First-principles data

With DFT-r2SCAN, we obtain for the beryllium tin nitride BeSnN$_2$ (Pna2$_1$, orthorhombic) a magnetization M of 0.0 μ_B/atom.

Calculations on the sodium strontium samarium oxide NaSrSmO$_3$ (Imm2, orthorhombic) with DFT-HSE06 (remark: 4f levels left out) yield a calculated lowest direct bandgap of 5.01 eV and a calculated electronic band gap E$_g$ with SOC included of 4.99 eV.

With DFT-r2SCAN, we obtain for neutral V$_{\mathrm{Sr}}$ in SrIr$_4$Sn$_6$ intermetallic (I$\bar{4}$2m, tetragonal) (Sr-rich) an E$_f$ of 2.7 eV.

With DFT-HSE06, we obtain for SnTe$_3$O$_8$ (Ia$\bar{3}$, cubic) a calculated lowest direct bandgap of 4.65 eV, a ρ of 5.75 g cm⁻³ and a formation energy with respect to competing phases of -4 meV atom⁻¹. As measured, it has a density of 6.02 g/cm³ (cubic, calculated from lattice parameter, X-ray density).

With r2SCAN+rVV10, we obtain for CaSnN2 (R-3m) an atomic volume of 13 Å³ per atom.

With r2SCAN+rVV10, we obtain for Ba$_2$SF$_2$ (P$\bar{3}$m1, trigonal) an atomic volume of 25 Å³ per atom.

Calculations on Ge$_3$Se$_5$F$_2$ (C222$_1$, orthorhombic) with HSE06+D3 yield a calculated lowest direct bandgap of 2.71 eV, a calculated electronic band gap E$_g$ with SOC included of 2.53 eV, a ρ of 4.63 g cm⁻³ and a formation energy with respect to competing phases of 20 meV atom⁻¹.

With DFT-r2SCAN, we obtain for Y$_8$Ir$_3$Pd$_{21}$ intermetallic (Fm$\bar{3}$m, cubic) an enthalpy of formation of -0.8 eV atom⁻¹.